clean (110) surface of tungsten, reaction [C2H5S]* + Hf(NMe2)4 → NMe2* + [C2H5S]Hf(NMe2)3 (Hf(NMe2)4 = tetrakis(dimethylamido)hafnium) at a full inhibitor layer of diethyl sulfide (bound by Et2S → C2H5S* + C2H5*; 2.7 per nm²), 1.48 nm² supercell | rev-vdW-DF2//r2SCAN+rVV10 (remark: not checked against measurements; from a constrained structure, not a true saddle; the constraint may raise the top) | transition-state energy (relative to the separated reactants) 1.62 eV | activation barrier (from the adsorbed state) 2.26 eV
amorphous Al2O3 with 7.2 OH per nm², reaction [CH3S]* + MoO2Cl2 → Cl* + [CH3S]MoO2Cl at a full inhibitor layer of methanethiol (bound by MeSH + OH* → CH3S* + H2O; 4.5 per nm²), less one molecule per cell,, 1.11 nm² cell | HSE06-D3(BJ)//r2SCAN+rVV10 (remark: not checked against measurements; one patch of a glass that a learned potential made; the slab has a lower form) | transition-state energy (relative to the separated reactants) -0.54 eV | activation barrier (from the adsorbed state) 1.09 eV | reaction energy (from the separated reactants to the adsorbed products) -1.26 eV | reaction energy (from the separated reactants to the separated products) -0.25 eV
amorphous SiO₂ surface bearing 4.1 OH groups per nm², reaction O-H* + Mo(cht)(CO)3 → O-Mo(CO)3(cht·H)* (Mo(cht)(CO)3 = tricarbonyl(cycloheptatriene)molybdenum) at a full inhibitor layer of acetic acid (bound by AcOH + OH* → C2H3O2* + H2O; 3.4 per nm²), less one molecule per cell,, 1.45 nm² supercell | rev-vdW-DF2//r2SCAN+rVV10 (remark: not checked against measurements; one patch of a glass that a learned potential made; the slab has a lower form) | transition-state energy (relative to the separated reactants) 0.48 eV | activation barrier (from the adsorbed state) 1.18 eV | shift of the transition-state energy by the inhibitor (inhibited less uninhibited surface, each at its best site) 0.44 eV | reaction energy (from the separated reactants to the adsorbed products) -0.29 eV
clean (0001) surface of ruthenium, reaction MoCl5 → MoCl4* + Cl* at a full inhibitor layer of pyridine (bound by pyridine → pyridine*; 2.5 per nm²), less one molecule per cell,, 1.57 nm² supercell | r2SCAN+rVV10 (remark: not checked against measurements) | transition-state energy (relative to the separated reactants) -5.89 eV | activation barrier (from the adsorbed state) 0.10 eV | shift of the transition-state energy by the inhibitor (inhibited less uninhibited surface, each at its best site) -0.07 eV | reaction energy (from the separated reactants to the adsorbed products) -6.35 eV
amorphous HfO₂ surface bearing 6.7 OH groups per nm², reaction Hf(NMe2)4 → HfC8H24N4(H)* (in which the surface's O-H bond parts, with what it took from the surface in brackets; Hf(NMe2)4 = tetrakis(dimethylamido)hafnium) at a full inhibitor layer of hexamethyldisilazane (bound by SiMe3(NHSiMe3) + H* → SiC3H9* + SiC3H11N; 2.5 per nm²), 1.19 nm² supercell | rev-vdW-DF2//r2SCAN+rVV10 (remark: not checked against measurements; one patch of a glass that a learned potential made) | transition-state energy (relative to the separated reactants) -0.27 eV | activation barrier (from the adsorbed state) 0.41 eV | shift of the transition-state energy by the inhibitor (inhibited less uninhibited surface, each at its best site) 1.60 eV
amorphous Si3N4 with 4.3 NH2 and 4.3 NH per nm², reaction MoO2Br2 → MoO2Br2* (in which the surface's Si-N bond parts) at a full inhibitor layer of acetylacetone (enol) (bound by Hacac + NH2* → C5H7O2* + NH3; 3.4 per nm²), less one molecule per cell,, 1.16 nm² cell | optB88-vdW//r2SCAN+rVV10 (remark: not checked against measurements; an unconfirmed saddle; its edge-sharing tetrahedra may be unusually reactive; one patch of a glass that a learned potential made; the slab has a lower form) | transition-state energy (relative to the separated reactants) 0.92 eV | activation barrier (from the adsorbed state) 1.96 eV | shift of the transition-state energy by the inhibitor (inhibited less uninhibited surface, each at its best site) 1.20 eV